First-principles data

Hf2ZnC (space group R-3m); r2SCAN; heat of formation: -0.68 eV atom⁻¹
Cr1 Rh8(100) surface (space group I4/mmm), d_slab = 8.0 Å; mBEEF; density of states N(E) averaged over approximately EF ± 0.2 eV: 1.130 states/eV per atom
TaMo2WS8 (space group Imm2); r2SCAN+D3(BJ); calculated density: 6.176 g/cm^3; nearest-neighbor distance averaged over all atoms: 2.411 angstrom; cell length a: 3.211 angstrom; lattice constant b: 24.46 angstrom; c: 5.568 angstrom; mean separation ⟨d⟩ between tantalum and its 6 closest neighbors: 2.438 angstrom
Co8 N1(111) surface (space group Fm-3m), d_slab = 4.1 Å; HISS (remark: doubtful: this k-mesh is coarse for a metal); WF: 4.57 eV
Al2 La1 Rh1(110) surface (space group Cmcm), d_slab = 11.8 Å; HSE06; calculated E_gap: 0.00 eV
Ge3 La1 Ru1(100) surface (space group I4mm), d_slab = 4.4 Å; MACE-MPA-0 (machine-learned potential); surface energy σ: 0.98 J/m2
In8 Se1(110) surface (space group I4/mmm), d_slab = 16.0 Å; HSE06; calculated E_gap: 0.00 eV
AgAlTe2 (silver aluminum ditelluride) (space group I-42d), lutetium on the silver site (LuAg), 1 out of 10; HSE06+SOC (remark: doubtful: the k-mesh, or the interpolation on it, may be too coarse); calculated maximum bandgap in the neighbourhood of the Fermi energy: 1.630 eV; total magnetization of the cell: 0.000 μB; maximum site-projected spin moment: 0.000 μB [expt.: undoped AgAlTe2 (chalcopyrite, I-42d): band gap = 2.35 eV]
Ca2ZnGa3Al4 (space group P-4m2), neutral Ga interstitial, 30-atom cell, from the pure elements; r2SCAN+D4; formation enthalpy: 2.33 eV
Y5ScCu4 (space group P4/mmm), neutral Sc-on-Cu antisite (site 1 of 2), 40-atom cell, from the pure elements; BEEF-vdW (remark: doubtful: it includes the strain energy of another functional's geometry); formation enthalpy: 1.64 eV
scheelite-type zirconium(IV) silicate, hydrogen on the oxygen site (HO), 1 out of 16; r2SCAN+rVV10; calculated maximum bandgap in the neighbourhood of the Fermi energy: 3.522 eV; calculated energy separation between the highest filled and lowest empty states: 0.663 eV [expt.: undoped ZrSiO4 (amorphous): band gap = 6.0 eV]
As8 Sc3 Y5 (space group R-3m), neutral arsenic monovacancy (VAs) (next to 3 Sc and 3 Y), 32-site supercell; AM05 (remark: doubtful); total magnetization of the cell: 0.256 μB; maximum site-projected spin moment: 0.015 μB
O6 Ta2 W1(001) surface (space group P4_2/mnm), d_slab = 16.9 Å; HSE06; calculated E_gap: 0.00 eV
Y2NiSi3 (space group P6/mmm), neutral B interstitial, 24-atom cell, from the pure elements; PBEsol; formation enthalpy: 1.08 eV
Au4 Ti1 (space group C2/m), germanium on the gold site (GeAu), 1 out of 24; r2SCAN; cell length a: 9.142 angstrom; lattice constant b: 4.060 angstrom; c: 6.423 angstrom; average bond length at the dopant site (12 nearest neighbors): 2.893 angstrom; volumetric strain based on volume per atom: 0.321 %
Ag1 Nb1 S4 Ta1 (space group P3m1), 2D sheet, 2L; HSE03+SOC (remark: doubtful); WF: 6.00 eV